Calculated properties

## YNi3Si3 (space group I4/mmm), neutral Ni vacancy (5-fold site), 28-atom cell
DFT (r2SCAN) results
mean radial displacement of the defect's first coordination shell (positive outward): -0.005 Å
displacement d_max of the most displaced host atom: 0.045 Å

## Ra2MgF6 (space group I4/mmm), (100) surface, 8.2 Å film
r²SCAN+D4+SOC results
conduction band minimum below the vacuum level: 1.11 eV

## Ga₃Al₄As₇ (space group No. 8)
SCAN+rVV10 results
calculated widest DOS gap near the Fermi level EF: 1.546 eV
calculated occupied-unoccupied gap: 1.546 eV

## TiAl₇ (space group No. 12), Nb_Ti, sublattice concentration 1/9
DFT-PBEsol results
lattice parameter along the a axis: 4.984 Å
unit-cell parameter b: 2.874 Å
c-axis lattice parameter: 18.26 Å
mean dopant-site bond length (CN = 12): 2.838 Å
volume change per atom: 0.136 %

## Co₂AlSi₂ (space group No. 12)
DFT-PBEsol results
average volume per atom: 12.0 Å^3/atom

## In₅GaNAs₅ (space group No. 1)
DFT (r2SCAN) results
lattice parameter along the a axis: 4.119 Å
unit-cell parameter b: 7.182 Å
c-axis lattice parameter: 10.97 Å

## PtB (space group No. 166)
WC results
DOS near EF (about ±0.4 eV): 0.238 states/eV per atom

## CaLaAgSi3 (space group Fmmm), neutral Si interstitial, 24-atom cell
DFT (r2SCAN) results
displacement d_max of the most displaced host atom: 1.140 Å